First-principles data

* hexagonal silver nickel oxide (P6_3/mmc), neutral F interstitial defect (F_i), 32-site supercell: hybrid DFT (HSE06) net spin magnetic moment per cell 9 μB